We ran r²SCAN on hexagonal SrCuAs (space group P-6m2) and found that its bulk modulus is 64 GPa.